Calculated properties

Q: What does DFT-r2SCAN give for SrPdSi₃ in I4mm, No. 107?
A: The reflectivity for light of wavelength 450 nm is 48 %, the reflectivity for light of wavelength 550 nm is 45 %, the reflectivity for light of wavelength 633 nm is 46 % and the reflectivity for light of wavelength 650 nm is 47 %.

Task: estimate the DFT-r2SCAN result for NbAu3 in P4/mmm.
Answer: reflectivity for light of wavelength 450 nm 41 %, reflectivity for light of wavelength 550 nm 61 %, reflectivity for light of wavelength 633 nm 62 % and reflectivity for light of wavelength 650 nm 63 %

Task: estimate the DFT-r2SCAN result for Ti2AgAl in P4/mmm.
Answer: reflectivity for light of wavelength 450 nm 49 %, reflectivity for light of wavelength 550 nm 48 %, reflectivity for light of wavelength 633 nm 50 % and reflectivity for light of wavelength 650 nm 50 %

Q: What does DFT-r2SCAN give for Ca₂Au₄Zn₃In in P-4m2, No. 115?
A: The reflectivity for light of wavelength 450 nm is 71 %, the reflectivity for light of wavelength 550 nm is 76 %, the reflectivity for light of wavelength 633 nm is 80 % and the reflectivity for light of wavelength 650 nm is 79 %.

Q: What does DFT-r2SCAN give for ZrNiIr in P6₃/mmc, No. 194?
A: The reflectivity for light of wavelength 450 nm is 48 %, the reflectivity for light of wavelength 550 nm is 52 %, the reflectivity for light of wavelength 633 nm is 54 % and the reflectivity for light of wavelength 650 nm is 54 %.

Q: What does DFT-r2SCAN give for Ba₂CaPd₄In₃ in P-4m2, No. 115?
A: The reflectivity for light of wavelength 450 nm is 39 %, the reflectivity for light of wavelength 550 nm is 57 %, the reflectivity for light of wavelength 633 nm is 63 % and the reflectivity for light of wavelength 650 nm is 62 %.

Task: estimate the DFT-r2SCAN result for LaAu₂Al₃ in P6/mmm, No. 191.
Answer: reflectivity for light of wavelength 450 nm 58 %, reflectivity for light of wavelength 550 nm 63 %, reflectivity for light of wavelength 633 nm 57 % and reflectivity for light of wavelength 650 nm 58 %

Task: estimate the r2SCAN+rVV10 result for RbPdTe in C2/m, No. 12.
Answer: reflectivity for light of wavelength 450 nm 19 %, reflectivity for light of wavelength 550 nm 15 %, reflectivity for light of wavelength 633 nm 28 % and reflectivity for light of wavelength 650 nm 31 %

Task: estimate the DFT-r2SCAN result for Sr₂TiRuO₆ in P4/mmm, No. 123.
Answer: reflectivity for light of wavelength 450 nm 22 %, reflectivity for light of wavelength 550 nm 22 %, reflectivity for light of wavelength 633 nm 20 % and reflectivity for light of wavelength 650 nm 19 %

Task: estimate the DFT-r2SCAN result for Sr2Pt3Zn4In in P-4m2.
Answer: reflectivity for light of wavelength 450 nm 53 %, reflectivity for light of wavelength 550 nm 63 %, reflectivity for light of wavelength 633 nm 64 % and reflectivity for light of wavelength 650 nm 63 %

Q: What does DFT-r2SCAN give for Ti₂RuZn in P4/mmm, No. 123?
A: The reflectivity for light of wavelength 450 nm is 49 %, the reflectivity for light of wavelength 550 nm is 54 %, the reflectivity for light of wavelength 633 nm is 58 % and the reflectivity for light of wavelength 650 nm is 58 %.

Task: estimate the DFT-r2SCAN result for Ca₁₂MgZn₆ in Im-3, No. 204.
Answer: reflectivity for light of wavelength 450 nm 65 %, reflectivity for light of wavelength 550 nm 73 %, reflectivity for light of wavelength 633 nm 77 % and reflectivity for light of wavelength 650 nm 78 %

Q: What does DFT-r2SCAN give for LaNi₂Al in Pmma, No. 51?
A: The reflectivity for light of wavelength 450 nm is 52 %, the reflectivity for light of wavelength 550 nm is 52 %, the reflectivity for light of wavelength 633 nm is 54 % and the reflectivity for light of wavelength 650 nm is 54 %.

Task: estimate the DFT-r2SCAN result for LaRu₂SiC in Cmcm, No. 63.
Answer: reflectivity for light of wavelength 450 nm 48 %, reflectivity for light of wavelength 550 nm 47 %, reflectivity for light of wavelength 633 nm 50 % and reflectivity for light of wavelength 650 nm 51 %

Task: estimate the r2SCAN+rVV10 result for AuSnSb₂ in Cmmm, No. 65.
Answer: reflectivity for light of wavelength 450 nm 85 %, reflectivity for light of wavelength 550 nm 87 %, reflectivity for light of wavelength 633 nm 87 % and reflectivity for light of wavelength 650 nm 87 %

Q: What does DFT-r2SCAN give for La₄RhZn in F-43m, No. 216?
A: The reflectivity for light of wavelength 450 nm is 54 %, the reflectivity for light of wavelength 550 nm is 66 %, the reflectivity for light of wavelength 633 nm is 69 % and the reflectivity for light of wavelength 650 nm is 69 %.

Task: estimate the DFT-r2SCAN result for AgZnAl₄ in C2/m, No. 12.
Answer: reflectivity for light of wavelength 450 nm 81 %, reflectivity for light of wavelength 550 nm 81 %, reflectivity for light of wavelength 633 nm 81 % and reflectivity for light of wavelength 650 nm 81 %

Task: estimate the DFT-r2SCAN result for ordered PdGa₀.₇₅Al₀.₂₅ in R3, No. 146.
Answer: reflectivity for light of wavelength 450 nm 53 %, reflectivity for light of wavelength 550 nm 60 %, reflectivity for light of wavelength 633 nm 53 % and reflectivity for light of wavelength 650 nm 53 %

Task: estimate the DFT-r2SCAN result for Ti₂IrPt₅ in Pbam, No. 55.
Answer: reflectivity for light of wavelength 450 nm 67 %, reflectivity for light of wavelength 550 nm 61 %, reflectivity for light of wavelength 633 nm 61 % and reflectivity for light of wavelength 650 nm 60 %

Task: estimate the DFT-r2SCAN result for YCoGe₂ in Cmcm, No. 63.
Answer: reflectivity for light of wavelength 450 nm 42 %, reflectivity for light of wavelength 550 nm 38 %, reflectivity for light of wavelength 633 nm 41 % and reflectivity for light of wavelength 650 nm 42 %

Q: What does DFT-r2SCAN give for Hf₄ZrMo in C2/m, No. 12?
A: The reflectivity for light of wavelength 450 nm is 47 %, the reflectivity for light of wavelength 550 nm is 48 %, the reflectivity for light of wavelength 633 nm is 50 % and the reflectivity for light of wavelength 650 nm is 51 %.

Task: estimate the DFT-r2SCAN result for ZrAsH in P-6m2, No. 187.
Answer: reflectivity for light of wavelength 450 nm 49 %, reflectivity for light of wavelength 550 nm 52 %, reflectivity for light of wavelength 633 nm 47 % and reflectivity for light of wavelength 650 nm 46 %

Q: What does DFT-r2SCAN give for Ag₄SO₄ in I-42m, No. 121?
A: The reflectivity for light of wavelength 450 nm is 15 %, the reflectivity for light of wavelength 550 nm is 24 %, the reflectivity for light of wavelength 633 nm is 41 % and the reflectivity for light of wavelength 650 nm is 42 %.

Task: estimate the DFT-r2SCAN result for Ti₅Ru₄Ir in P4/mmm, No. 123.
Answer: reflectivity for light of wavelength 450 nm 62 %, reflectivity for light of wavelength 550 nm 57 %, reflectivity for light of wavelength 633 nm 58 % and reflectivity for light of wavelength 650 nm 58 %